First-principles data

Al$_6$GaN$_8$Sc (P3m1, #156) | DFT-r2SCAN | bulk modulus: 198 GPa
S$_3$SeTe$_4$Zn$_8$ (C2, #5) | Stillinger-Weber (force field) | bulk modulus: 87 GPa
CuMg$_2$MnPt$_2$Ti$_2$ (P$\bar{4}$m2, #115) | MACE-MPA-0 (machine-learned potential) | bulk modulus: 122 GPa
S$_2$Sb$_2$Se (R$\bar{3}$m, #166) | rev-vdW-DF2 | bulk modulus: 37 GPa
FeCo9Zn2 (P4/mmm) | PET-OMat-S (machine-learned potential) | bulk modulus: 161 GPa
AlAsGa$_2$P$_2$ (I4/mmm, #139), in the In$_2$AlP$_2$As lattice | DFT-PBEsol | bulk modulus: 46 GPa
Al$_2$InN$_4$Y (C2/m, #12) | DFT-r2SCAN | bulk modulus: 208 GPa
N$_5$TiZr$_5$ (C2/m, #12) | PET-OMAD-S (machine-learned potential) | bulk modulus: 207 GPa
Ba$_2$IrNiO$_6$ (Fm$\bar{3}$m, #225) | DFT-PBEsol | bulk modulus: 149 GPa
AlHf$_5$Zn$_2$ (I4/mmm, #139), in the Ti$_5$Zn$_2$Al lattice | DFT-PBEsol | bulk modulus: 222 GPa
Al$_2$AsP (R3m, #160) | PET-OMAD-S (machine-learned potential) | bulk modulus: 76 GPa
BaN$_2$Zr (R$\bar{3}$m, #166) | DFT (LDA) | bulk modulus: 159 GPa
VW2AlC2 (P63/mmc) | PET-OMat-S (machine-learned potential) | bulk modulus: 242 GPa
Be$_2$CuScTe$_4$ (I$\bar{4}$2m, #121), in the Be$_2$CuGaTe$_4$ lattice | DFT-HSE06 | bulk modulus: 69 GPa
Cd$_2$MgS$_4$Zn (P$\bar{4}$2m, #111) | GAM | bulk modulus: 53 GPa
Cd$_5$Hg$_2$S$_6$Se (R3m, #160) | PET-OMat-S+D3(BJ) (machine-learned potential) | bulk modulus: 57 GPa